First-principles data

Formula & Space group & Case & Method & Average volume per atom [Å3/atom] \\
\hline
FeTeS & No. 14 & uniaxial strain ε = +2% along [010] & PET-OMAD-S (machine-learned potential) & 16.9 \\